A manganese dopant on a nickel site in cubic GaNi<sub>4</sub>Sc (F-43m, cubic) (substitution level 1/16) was studied in r2SCAN, where its D(E) averaged from about 0.4 eV below to about 0.4 eV above E<sub>F</sub> equals 0.693 states/eV per atom, its DOS spin polarization near E<sub>F</sub> equals 0.18 %, its net spin magnetic moment per cell equals 4.062 μB and its largest local magnetic moment (spin contribution) equals 3.299 μB. A neutral H interstitial in Zr6AuBi2 (P31m) (27-atom cell) was studied in r2SCAN+SOC, where its D(E) averaged from about 0.4 eV below to about 0.4 eV above E<sub>F</sub> equals 0.620 states/eV per atom. Within HSE06, a tantalum dopant on a manganese site in tetragonal manganese distannide (I4/mcm, tetragonal) (substitution level 1/8) is found to have a D(E) averaged from about 0.4 eV below to about 0.4 eV above E<sub>F</sub> of 0.424 states/eV per atom, a DOS spin polarization near E<sub>F</sub> of -19.51 %, a net spin magnetic moment per cell of 25.2 μB and a largest local magnetic moment (spin contribution) of 4.109 μB. Pt substituting for Ir in CaZrIr4Si4 (P4/mmm) (1 in 12) was studied in r2SCAN+SOC, where its D(E) averaged from about 0.4 eV below to about 0.4 eV above E<sub>F</sub> equals 0.287 states/eV per atom. IrAg2Zn6 (C2/m) was studied in r2SCAN, where its D(E) averaged from about 0.4 eV below to about 0.4 eV above E<sub>F</sub> equals 0.249 states/eV per atom. Within r2SCAN+SOC, AuCuAl (Ama2) (remark: doubtful) is found to have a D(E) averaged from about 0.4 eV below to about 0.4 eV above E<sub>F</sub> of 0.246 states/eV per atom. tetragonal Ir<sub>5</sub>Cr<sub>4</sub>V (P4/mmm, tetragonal) was studied in vdW-DF-C09, where its D(E) averaged from about 0.4 eV below to about 0.4 eV above E<sub>F</sub> equals 1.026 states/eV per atom. Re substituting for Fe (site 1 of 2) in 6H-BaFeO3 (P63/mmc) (1 in 6) was studied in r2SCAN+rVV10, where its D(E) averaged from about 0.4 eV below to about 0.4 eV above E<sub>F</sub> equals 0.205 states/eV per atom, its DOS spin polarization near E<sub>F</sub> equals -80.72 %, its net spin magnetic moment per cell equals 19 μB and its largest local magnetic moment (spin contribution) equals 3.898 μB.